Computed values

formula, system, method, remark, result
reaction Ir(MeCp)* → Ir(cyclo[C(CH2)CHCHCHCH])* + H* on Ir(111), -, RPBE//rev-vdW-DF2, this method puts whole depositions too far uphill, ΔE_r (each adsorbed species calculated separately) 0.49 eV
clean Si(001)-2×1, "reaction GeH4(g) → GeH3* + H* (dissociative adsorption) at facing atoms of two dimer rows (bare Si and bare Si), 2.36 nm² cell", r2SCAN+rVV10, "not checked against measurements; a state with two lone dangling bonds may have a lower, spin-polarized form", ΔE_rxn from the separated reactants to the product -2.18 eV